Simulation summary

compound & symmetry & case & theory & remark & result \\
\hline
amorphous In-Ga-Zn oxide (In:Ga:Zn = 3:1:2) & - & In atom (bonded to 6 O; 3.03 Å from the defect) at interstitial H (charge +1; as a hydroxyl; nearest metals Zn at 2.2 Å, Ga at 2.5 Å, Ga at 2.8 Å, Zn at 2.8 Å and In at 3.0 Å) & LAK on r2SCAN geometries & such values missed their lab check, which had only other elements; a learned potential made the glass & indium-115 quadrupolar coupling C_Q -286 MHz \\
amorphous Al2O3 with 7.2 OH per nm² & - & reaction [C5H7O2]* + Ru(EtCp)2 → EtCp* + [C5H7O2]Ru(EtCp)* (Ru(EtCp)2 = bis(ethylcyclopentadienyl)ruthenium) at a full inhibitor layer of acetylacetone (enol) (bound by Hacac + OH* → C5H7O2* + H2O; 3.6 per nm²), less one molecule per cell,, 1.11 nm² cell & optB88-vdW//r2SCAN+rVV10 & not checked against measurements; from a constrained structure, not a true saddle; one patch of a glass that a learned potential made; the slab has a lower form & apparent barrier (transition state vs. separated reactants) 5.10 eV; activation energy from the adsorbed state 6.05 eV \\
TS2 for NH3-assisted Si–N hydrolysis of Si(NH2)3-NH2 (Si3N4 cluster model) in water & - & 3 further explicit waters, etchant at 1 mol/L, associative path; at this point: H transfer & B3LYP-D4/C-PCM & - & Si–N distance to the leaving group 1.864 Å; magnitude of the imaginary frequency ν‡ 1071 cm⁻¹ \\
O interstitial located at the Sigma 9 (221)[1-10] symmetric tilt boundary in RuAl of CsCl type & - & areal solute density 1/0.80 nm⁻² & DFT (r2SCAN) & not checked against measurements & effect of solute on work of separation, per solute atom, Rice-Wang (positive = cohesion-enhancing, negative = embrittling), without solute rearrangement to other surface sites -0.58 eV; work of separation with solute minus that without, per area (solute not moved to another surface site after cleavage) -0.12 J m⁻²; E_FS^seg (interstitial site in bulk RuAl, solute unmoved by the cleavage, negative = binding) -1.87 eV \\
alpha-quartz SiO2 & P3221 & Ge on Si's site next to Ge on Si's site, charge -1, spin 1/2, about C1 symmetry, nucleus: O with 1 Si at 1.59 Å and 1 Ge at 1.85 Å, 1.85 Å from the atom with the most spin & PBEsol on HSE06 geometries & this charge is never the stable one & isotropic ¹⁷O hyperfine constant A_iso -123 MHz; ¹⁷O dipolar hyperfine coupling T (A∥ = a_iso + 2T) -23.9 MHz; nuclear quadrupole coupling constant of ¹⁷O -4.53 MHz; Voronoi spin population of the atom 0.157 electrons \\
Si27C18O45H54 model of porous organosilicate glass (SiCOH) with two methyls for every three silicon atoms & - & reaction Si-O + HBr → Si-Br + H-O of one molecule with one Si-O bond, one bond chosen as representative, 1.62 Å long, coordination 3 O + 1 C at the attacked Si and 2 Si at the leaving O, angle at that O 141° & PBE0-D3(BJ) on r2SCAN+rVV10 geometries & the glass is a bond-switching model & calculated electronic gap of the cell at k = 0 before the gas molecule enters 7.82 eV; calculated supercell band gap at Γ with the unreacted molecule nearby 7.40 eV; calculated HOMO–LUMO gap of the transition-state cell at Γ 6.68 eV; calculated zone-center band gap of the reacted supercell 7.44 eV \\
amorphous In-Ga-Zn oxide (In:Ga:Zn = 4:2:3) & - & Ga atom (bonded to 4 O; 3.63 Å from the defect) at an O vacancy holding one H (charge -1; as H on metal; the missing O was bonded to 2 In and 2 Zn; nearest metals In at 2.1 Å, Zn at 2.2 Å, Zn at 2.3 Å, In at 2.4 Å and In at 2.8 Å) & HSE06 on r2SCAN geometries & such values missed their lab check; a learned potential made the glass; it may ionize in a larger cell; metals trap two of the electrons, and in HSE06 such forms are almost never as stable as charge +1 & ⁷¹Ga NMR quadrupolar coupling parameter C_Q 15.4 MHz \\
the aqueous cleavage of the Ge-S bond of Ge(OH)3-SGeH3 (a cluster model of sulfur-passivated germanium) by HF2⁻ & - & 3 further explicit waters, etchant at 1 mol/L, associative path & r2SCAN-D4/SMD//B3LYP-D4 & this method missed its lab check & activation free energy at 25 °C (largest rise from the reactants or any earlier minimum) 54.3 kJ mol⁻¹; lg(k/s⁻¹) per bond from Eyring theory at 25 °C and c(etchant) = 1 mol/L 3.3 \\